compound, case, method, remark, result
monoclinic zirconia, "point defect Cd_Zr, in its lowest form at each charge", HSE06, not checked against measurements, ΔEf (q = 0) at a hydrostatic volume change ΔV/V0 = -1.5% 134 meV; ΔEf (q = 0) at a hydrostatic volume change ΔV/V0 = +1.5% -125 meV; change in defect formation energy at -2% biaxial strain in the (001) plane for charge state 0 307 meV; change in defect formation energy at +2% biaxial strain in the (001) plane for charge state 0 -346 meV; ΔEf (q = 0) at -1% strain under uniaxial stress along [100] 73 meV; ΔEf (q = 0) at +1% strain under uniaxial stress along [100] -74 meV
pristine copper (111) substrate, "C atom (bonded to 3 H and Al; one of 2 alike) of intact adsorbed AlMe2Cl, coverage 1.14 per nm²", RPBE ΔSCF on r2SCAN+rVV10 geometries, "its lab check passed, but had no case like this", "C 1s binding energy (referenced to the Fermi level, calibrated to one measured line) 282.88 eV"
"a 3-atom Ir cluster on Ru(0001), with a full layer of H in fcc hollows", "lowest form found, including any reaction with the surface", r2SCAN+rVV10, "it reacts with the surface, and a lower structure may well be missing", "smallest Ir-Ir separation within the cluster 2.60 Å; d_min to surface H 1.58 Å; overall charge state of the cluster from Bader charge analysis 0.15 e; total Hirshfeld spin moment of the cluster 0.0 μB; binding energy of the cluster to the surface, relative to the free cluster in the same frozen geometry (positive if bound) 12.23 eV"
H3O⁺-assisted Si–O bond cleavage by HF in the low-k organosilicate cluster model Si(CH3)(OH)2-OSiH3 in aqueous solution, "3 further explicit waters, etchant at 1 mol/L, its parts already together, associative path", LC-ωPBE-D3(BJ)/SMD//B3LYP-D4, this method missed its lab check, "overall free-energy barrier ΔG‡ (25 °C, largest climb from the reactants or any earlier minimum) 65.9 kJ/mol; base-10 logarithm of the per-bond Eyring rate in s⁻¹ at 25 °C and a pre-associated etchant concentration of 1 mol L⁻¹ 1.2"
entrance-channel complex of the gas-phase RhCl3 + SiCl3 → RhCl2 + SiCl4 abstraction, doublet, ωB97X-D3(BJ), -, r_Rh–Cl (bond cleaved in the reaction) 2.16 Å; Mayer bond order of the Rh–Cl bond broken in the reaction 1.14; Si-Cl internuclear distance for the bond formed in going from reactants to products 3.11 Å; Si-Cl Mayer bond order (bond formed by the reaction) 0.00
"a-InGaZnO4 (low density, 5.24 g/cc)", "O atom (neighbours In at 2.01 Å (which has 4 O), In at 2.11 Å (4 O), In at 2.14 Å (6 O); 2.23 Å from the defect) at an O vacancy (charge +1; the missing O was bonded to 2 In and 1 Zn; nearest metals Zn at 1.9 Å, In at 2.3 Å, In at 2.5 Å, Ga at 3.1 Å and Ga at 3.8 Å)", LAK on r2SCAN geometries, not checked against measurements; a learned potential made the glass; this form is never the stable one in HSE06, isotropic component of the ¹⁷O hyperfine tensor -65.6 MHz; principal value of A(¹⁷O) with the smallest magnitude -59.1 MHz; ¹⁷O hyperfine tensor eigenvalue of second-largest magnitude -59.6 MHz; largest-magnitude ¹⁷O A-tensor principal component -78.0 MHz
*Al(CH3)2F → *Al(CH3)2 + *F over W(110), -, RPBE//rev-vdW-DF2, this method puts whole depositions too far uphill; a bond is so stretched that an adsorbate may be little more than its pieces, "energy change of the surface reaction, each species adsorbed on its own 0.34 eV"
alpha-quartz silica, "point defect B_Si, charge +1, spin 1, about C2 symmetry, nucleus: Si with 4 O at 1.60 to 1.63 Å, 3.87 Å from the atom with the most spin, mean of 2 alike", r2SCAN on HSE06 geometries, "a lower, rearranged state exists; HSE06, which gave the structure, may spread the hole too far", spin-up minus spin-down electron count in the atom's Voronoi cell -0.001 electrons